First-principles data

Al3Ba5Ga2Sn (P-6m2), Cd-for-Ga substitution, 12.5% Cd; r2SCAN meta-GGA; a-axis lattice constant 6.036 angstrom; unit-cell parameter c 11.15 angstrom; avg. dopant–NN distance (3 neighbors) 2.786 angstrom; lattice volume change on a per-atom basis 1.200 %
Se6TaTe2W3 (P-6m2), Nb-for-W substitution (next to 3 Se and 3 Te), 1 in 9; r2SCAN-L; density of states N(E) averaged over approximately E_F ± 0.4 eV 0.353 states/eV per atom